DFT results

According to PBE0, a complex of the F interstitial and substitutional Ti on the Hf site in baddeleyite-type HfO2 (remark: Ti_Hf–F_i can rearrange into a lower defect; F_i can rearrange into a lower defect) has a pairing energy for Ti_Hf (q = 0) + F_i (q = -1) → (Ti_Hf–F_i) (q = -1) (positive = bound) of 0.19 eV, a pairing energy for Ti_Hf (q = -1) + F_i (q = -1) → (Ti_Hf–F_i) (q = -2) (positive = bound) of -0.01 eV and a pairing energy for Ti_Hf (q = -2) + F_i (q = -1) → (Ti_Hf–F_i) (q = -3) (positive = bound) of -0.14 eV.